First-principles data

Sb2Te3, Te primary knock-on atom (PKA), tetradymite structure, recoil atom with 6 Sb bonds, 140-atom supercell at 0 K, r2SCAN+rVV10 equilibrium lattice, kicked along [0.07 -1 0.93 0.13], 47° off the nearest bond, line of flight 1.9 Å from the Te atom 4.0 Å ahead, one trajectory, recoil energy 13.1 eV / r2SCAN molecular dynamics / PKA displacement at t = 7.73 fs: 0.34 Å / PKA displacement at t = 10.28 fs: 0.45 Å / PKA displacement at t = 15.45 fs: 0.68 Å / PKA displacement at t = 23.46 fs: 1.01 Å / PKA displacement at t = 35.01 fs: 1.46 Å / PKA displacement at t = 51.55 fs: 2.01 Å
WSe2, Se primary knock-on atom (PKA), 2H polytype, 3 W bonds, 150-atom cell, 0 K, lattice relaxed with r2SCAN+rVV10, recoil direction [0.7 0.3 -1 0.48], 31° from a bond, straight path passing 0.9 Å from the Se atom 4.6 Å ahead, single trajectory, initial kinetic energy 67.5 eV / r2SCAN molecular dynamics / PKA displacement at t = 61.02 fs: 4.40 Å / PKA displacement at t = 93.95 fs: 5.52 Å / PKA displacement at t = 140.2 fs: 5.96 Å / PKA displacement at t = 206.88 fs: 4.61 Å / PKA displacement at t = 308.22 fs: 4.21 Å / PKA displacement at t = 463.01 fs: 4.57 Å